DFT results

Q: What does LDA give for Au2PbP2 (space group Cmcm)?
A: The D(E) averaged from about 0.2 eV below to about 0.2 eV above EF is 0.335 states/eV per atom.

Q: What does AM05 give for tetragonal Fe2CoPd (space group P4/mmm, no. 123) (+4.5% shear deformation between [100] and [001])?
A: The D(E) averaged from about 0.2 eV below to about 0.2 eV above EF is 0.973 states/eV per atom, the Fermi velocity averaged over the Fermi surface is 3.536 10⁵ m/s, the spin polarisation in the vicinity of the Fermi level is -67.40 %, the highest spin moment of any atom is 2.751 μ_B, the total energy per atom referenced to zero strain is 10.07 meV/atom and the shear stress component is 5.851 GPa.

Q: What does WC give for cubic Ru2FePb (space group Fm-3m, no. 225) (remark: doubtful)?
A: The D(E) averaged from about 0.2 eV below to about 0.2 eV above EF is 0.559 states/eV per atom and the spin polarisation in the vicinity of the Fermi level is 54.17 %.

Task: estimate the PBE result for orthorhombic RhCo3 (space group Cmmm, no. 65) (+0.8% biaxial strain parallel to (010)).
Answer: D(E) averaged from about 0.2 eV below to about 0.2 eV above EF 1.330 states/eV per atom, spin polarisation in the vicinity of the Fermi level -59.29 %, highest spin moment of any atom 1.854 μ_B, total energy per atom referenced to zero strain 1.068 meV/atom and mean in-plane stress (negative in compression) 1.924 GPa

Q: What does PBEsol give for cubic ScTiO3 (space group Pm-3m, no. 221) (P = 4 GPa)?
A: The D(E) averaged from about 0.2 eV below to about 0.2 eV above EF is 0.497 states/eV per atom.

In experiments on Fe (Im-3m), the ordered moment is 2.18 μB (for Fe, spin moment, 3d plus 4s, neutron diffraction).
Task: estimate the WC result for alpha-iron.
Answer: D(E) averaged from about 0.2 eV below to about 0.2 eV above EF 0.952 states/eV per atom, Fermi velocity averaged over the Fermi surface 4.206 10⁵ m/s, spin polarisation in the vicinity of the Fermi level 43.29 % and highest spin moment of any atom 2.094 μ_B

Task: estimate the r2SCAN result for orthorhombic Ni3Ag3Sn2 (space group Pmm2, no. 25) (using the Ni3Pd3Sn2 cell parameters).
Answer: D(E) averaged from about 0.2 eV below to about 0.2 eV above EF 0.477 states/eV per atom

Q: What does r2SCAN give for hexagonal close-packed palladium?
A: The D(E) averaged from about 0.2 eV below to about 0.2 eV above EF is 2.237 states/eV per atom and the Fermi velocity averaged over the Fermi surface is 2.546 10⁵ m/s.